Calculated properties

HSE06 gives trigonal Ge5SnS5Te (P3m1) a calculated bandgap energy of 0.0 eV.